Computed values

We ran r²SCAN+rVV10 on a parallel bilayer of BN in Ab Ab stacking (at +1% biaxial strain, sites lettered from the bottom, anions in capitals) (remark: not checked against measurements) and found that its energy relative to Ab Bc stacking is 29.32 meV per unit cell and its interlayer distance between facing atomic planes is 3.589 angstrom.

When an unsupported 4.02-nm-thick nanosheet with (110) faces, made of cubic Al1 Ir1 (space group #221) (d = 19 ML, current parallel to [001], T = 300 K) is calculated with PBEsol + non-self-consistent spin-orbit coupling on rescaled r²SCAN geometries (remark: not checked against measurements), the conductance per unit width in the ballistic limit (Fermi energy shifted by -0.2 eV) is 20.3 G₀/nm, the conductance per unit width in the ballistic limit (Fermi energy shifted by -0.1 eV) is 19.6 G₀/nm, the conductance per unit width in the ballistic limit (Fermi energy shifted by +0.1 eV) is 20.1 G₀/nm and the conductance per unit width in the ballistic limit (Fermi energy shifted by +0.2 eV) is 23.8 G₀/nm.